DFT results

LAK predicts that Sc substituting for Ti in rock-salt TiN [Fm-3m] (3.7% Sc) has a mean density of states in a window of roughly ±0.4 eV centred on E_F of 0.397 states/eV per atom. DFT-PBEsol predicts that Sr2O5I(0 0 1) [C2, no. 5] (d_slab = 16.9 Å) has a surface energy γ of 0.5 J/m^2. r2SCAN+SOC gives OsScGe [P-62m, no. 189] (remark: doubtful: it includes the strain energy of another functional's geometry) an E_form of -0.7 eV atom⁻¹. DFT-r2SCAN predicts that selenium-site antimony (Sb_{Se}) (site 3 of 4) in wurtz-kesterite ZnLi2GeSe4 (sublattice concentration 1/16) has a total spin moment per cell of 1 μB and a largest atomic spin magnetic moment of 0.337 μB. DFT-PBEsol gives Zn3CuHf4 [P4/mmm, no. 123] (remark: without LO-TO splitting) a highest phonon wavenumber at q = 0 (without LO–TO splitting) of 174 1/cm. DFT-r2SCAN predicts that Al6Ni(10-10) [R-3, no. 148] (d_slab = 10.5 Å) has a mean density of states in a window of roughly ±0.2 eV centred on E_F of 0.369 states/eV per atom. r2SCAN+SOC predicts that IrTiSc(10-10) [P-62m, no. 189] (d_slab = 3.8 Å) has a surface energy γ of 2.0 J/m^2. DFT (LDA) gives Zn2STe(11-20) [R3m, no. 160] (d_slab = 6.1 Å) a valence band maximum below the vacuum level of 5.7 eV. DFT-r2SCAN gives the (010) surface of RbAu2PSe4 [I222] (8.0 Å film) a surface energy γ of 0.1 J/m^2. SevenNet-l3i5 (machine-learned potential) gives a neutral B vacancy in MgB2GeO6 [R-3] (40-atom cell, from the pure elements) a ΔE_f of 10.1 eV. PBEsol+D3 predicts that Zn2BeSTe2(10-10) [P63mc, no. 186] (d_slab = 10.4 Å) has a computed smallest direct gap of 1.269 eV. optB88-vdW predicts that InPtF6 [C2/m, no. 12] (remark: doubtful: the average over energy may be far from the value at the Fermi level itself, and can even change the other way) has a mean density of states in a window of roughly ±0.2 eV centred on E_F of 0.560 states/eV per atom. DFT-HSE06 predicts that a neutral C vacancy (next to 1 Ge and 3 Si) in Ge5Si5C2 [P1] (24-atom cell) has a mean density of states in a window of roughly ±0.4 eV centred on E_F of 0.142 states/eV per atom. DFT-HSE06 gives CoRh2Se6(1 1 0) [C2/m, no. 12] (d_slab = 10.7 Å) an E_vac − E_F of 5.4 eV. rVV10 predicts that a neutral Nb vacancy (site 1 of 2) in SnZrNb2S8 [P3m1] (48-atom cell) has a mean density of states in a window of roughly ±0.4 eV centred on E_F of 0.304 states/eV per atom. DFT-HSE06 predicts that Zn3Sr2(1 1 0) [Cmce, no. 64] (d_slab = 7.4 Å) (remark: doubtful: it includes the strain energy of another functional's geometry) has a surface energy γ of 0.6 J/m^2. N12 predicts that O substituting for N (site 2 of 4) in Sc5GaN6 [Pmmm] (1 in 24) (remark: doubtful: it includes the strain energy of another functional's geometry) has a substitution energy of -3.4 eV. HSE03 gives Y2SnC [R-3m] a mean density of states in a window of roughly ±0.4 eV centred on E_F of 0.247 states/eV per atom. DFT (LDA) predicts that Pb4SSe3(0 1 0) [C2/m, no. 12] (d_slab = 8.6 Å) has an EA of 3.9 eV. DFT-PBEsol gives the (100) surface of LaIr2GaGe [P4/nmm] (10.5 Å film) an E_vac − E_F of 3.9 eV. r2SCAN+D3(BJ)-ATM predicts that Cl substituting for C (site 2 of 3) in Nb8C3N5 [Amm2] (1 in 6) has a mean density of states in a window of roughly ±0.4 eV centred on E_F of 0.328 states/eV per atom. DFT-r2SCAN predicts that Hf2La2O5Se2 [I4/mmm, no. 139] has a hole effective mass (harmonic mean over directions) of 0.584 mₑ. WC gives the neutral magnesium self-interstitial (Mg_{i}) in Cu2MgSiS2Se2 [C2, no. 5] (32-atom supercell, referenced to the pure elements) (remark: doubtful: it includes the strain energy of another functional's geometry) a ΔE_f of 0.7 eV. DFT-PBEsol predicts that Pt2Co3Fe5 [P4/mmm, no. 123] has an average volume per atom of 12 Å³ per atom.